Task: estimate the vdW-DF2 result for hexafluoroacetylacetone (enol) adsorbed on Ru(0001), with a quarter layer of O in hcp hollows (2×2) (associative (non-dissociative) adsorption at 0.99 nm⁻²) (remark: not checked against measurements).
Answer: adsorption energy (negative if bound) -0.35 eV

Q: What does scalar-relativistic r²SCAN give for the Zr–La pair (neutral atoms, isolated) (lowest state identified, atoms colliding head-on, vs. initial relative kinetic energy) (remark: not checked against measurements)?
A: The distance of closest approach (at 300 eV) is 0.968 Å, the distance of closest approach (at 1000 eV) is 0.706 Å and the distance of closest approach (at 3000 eV) is 0.507 Å.

Task: estimate the r²SCAN-D4//ωB97X-D3(BJ) result for the gas-phase ion-pair formation e⁻ + Se(iPr)Cl → Se(iPr)⁺ + Cl⁻ + e⁻ (remark: not checked against measurements).
Answer: thermochemical threshold energy at 0 K 7.62 eV

Q: What does optB88-vdW//rev-vdW-DF2 give for CH3F on the Al/Ir-terminated (110) surface of IrAl (remark: the same calculation in rev-vdW-DF2 missed its lab check on binding energies)?
A: The harmonic free energy of adsorption at 10 Pa (200 °C) is 0.71 eV, the harmonic free energy of adsorption at 10 Pa (300 °C) is 0.91 eV and the harmonic free energy of adsorption at 10 Pa (400 °C) is 1.11 eV.

Q: What does r²SCAN-D4//ωB97X-D3(BJ) give for the gas-phase dissociative electron attachment e⁻ + Ru(MeCp)2 → Ru(MeCp)⁻ + MeCp (remark: not checked against measurements; a ground state's spin is unsure)?
A: The thermochemical threshold energy at 0 K is 5.15 eV.

Task: estimate the transition-state theory on rev-vdW-DF2 with r²SCAN+rVV10's prefactor result for a single Co adatom on bare AlN(10-10) (remark: the same calculation in r2SCAN+rVV10 missed its lab check on barriers; assumes that the spin changes freely along the path; functionals disagree on its spin).
Answer: rate per path of hopping in the second easiest direction (25 °C) 2.5e-12 s⁻¹, rate per path of hopping in the second easiest direction (100 °C) 2e-07 s⁻¹, rate per path of hopping in the second easiest direction (250 °C) 0.072 s⁻¹ and rate per path of hopping in the second easiest direction (400 °C) 89 s⁻¹

Task: estimate the DFT (PBEsol) result for disorder due to antisite defects in Re2Al in I4/mmm (long-range order parameter S = -0.01, with 1 fully ordered and 0 fully disordered) (remark: a cell changed shape, which a film might not allow).
Answer: typical distance from Al to the nearest Al 2.64 Å, typical distance from Al to the nearest Re 2.59 Å and typical distance from Re to the nearest Re 2.61 Å

Q: What does binary-encounter-Bethe (BEB) theory on Hartree-Fock orbitals with an ωB97M-V threshold give for gaseous In(OMe)2 (name: dimethoxoindium) (remark: not checked against measurements)?
A: The total electron-impact ionization cross section at 10 eV is 0.178 Å², the total electron-impact ionization cross section at 12 eV is 0.530 Å², the total electron-impact ionization cross section at 15 eV is 1.62 Å², the total electron-impact ionization cross section at 20 eV is 3.99 Å², the total electron-impact ionization cross section at 30 eV is 7.70 Å² and the total electron-impact ionization cross section at 50 eV is 11.3 Å².

Q: What does LAK on r²SCAN geometries give for a Ga atom (bonded to 5 O at 1.85 to 2.06 Å) in amorphous In-Ga-Zn oxide (In:Ga:Zn = 3:1:1) (defect-free, quenched sample 3) (remark: such values missed their lab check; a learned potential made the glass)?
A: The quadrupole coupling C_Q of ⁷¹Ga is 16.5 MHz.

Q: What does PBE0-D3(BJ)//ωB97X-D3(BJ) give for the gas-phase dissociative electron attachment e⁻ + AsH2Et → AsH2 + C2H5⁻ (remark: not checked against measurements)?
A: The thermochemical threshold energy at 0 K is 2.89 eV.

Task: estimate the rev-vdW-DF2//r²SCAN+rVV10 result for the reaction OH* + Si(nBu)(OH)3 → C4H11O3Si* + H2O (Si(nBu)(OH)3 = butyltrihydroxysilane) on amorphous SiO2 surface bearing 4.1 OH groups per nm² (cell footprint 1.45 nm²) (remark: r2SCAN+rVV10 missed its lab check on barriers; one patch of a glass that a learned potential made; the adsorbed and transition states count from slightly different forms of the surface; the reference surface relaxed to a lower form; the slab has a lower form).
Answer: activation barrier (from the adsorbed state) 1.31 eV

Task: estimate the r2SCAN meta-GGA result for YNi2P2 in I4/mmm (r2SCAN-optimized geometry).
Answer: ballistic conductance per area (across the (001) plane) 0.514 ×10¹⁵ S/m², ballistic conductance per area (across the (100) plane) 0.446 ×10¹⁵ S/m², ballistic conductance per area (across the (110) plane) 0.439 ×10¹⁵ S/m², ballistic conductance per area (across the (101) plane) 0.469 ×10¹⁵ S/m² and ballistic conductance per area (across the (111) plane) 0.453 ×10¹⁵ S/m²

Q: What does r²SCAN + spin-orbit coupling give for Cu3Au-type VIr3 (remark: not checked against measurements)?
A: The product ρλ of resistivity and mean free path (constant mean free path) is 11.1 ×10⁻¹⁶ Ω m².

Q: What does RPBE//rev-vdW-DF2 give for the reaction hfac* → CF3C(O)CC(CF3)O* + H* on Al-terminated θ-CuAl2(001) (hfac: hexafluoroacetylacetonate) (remark: not checked against measurements; the surface itself rearranges)?
A: The reaction energy (each species adsorbed separately) is 0.80 eV.

Task: estimate the RPBE result for Ru cluster with 4 atoms on Cu(111) (putative global minimum, unreacted with the surface) (remark: the same calculation in r2SCAN+rVV10 missed its lab check; its magnetic state differs between methods).
Answer: binding energy per atom against isolated adatoms (positive if bound) 1.48 eV, energy to detach one atom as an isolated adatom 2.41 eV, energy per atom relative to the bulk metal 1.76 eV, binding energy per atom against free atoms (positive if bound) 4.21 eV and energy to split into adsorbed clusters of 2 and 2 atoms 2.59 eV

Q: What does LC-ωPBE-D3(BJ)/SMD//B3LYP-D4 give for the aqueous cleavage of the Hf-O bond of Hf(OH)3-OTi(OH)3 (a cluster model of doped or mixed HfO2) by F⁻ (plus 3 explicit H2O, etchant conc. 1 M, route beginning with attachment of the incoming group to the metal) (remark: this method missed its lab check; includes the metal's uptake of water; the metal may hold too few waters; forms with a further bridge, which can be much lower, were left out)?
A: The Gibbs energy of the reactant complex relative to the separated reactants (25 °C) is -50.3 kJ/mol, the Gibbs energy of the first transition state relative to the separated reactants (Hf-F forms, 25 °C) is -2.0 kJ/mol, the Gibbs energy of the first intermediate relative to the separated reactants (with the bond whole and a new group other than water on the metal, 25 °C) is -68.5 kJ/mol, the Gibbs energy of the second transition state relative to the separated reactants (H transfer, 25 °C) is -20.1 kJ/mol, the Gibbs energy of the second intermediate relative to the separated reactants (with the bond whole and a new group other than water on the metal, 25 °C) is -51.7 kJ/mol and the Gibbs energy of the third transition state relative to the separated reactants (Hf-O breaks, 25 °C) is -7.4 kJ/mol.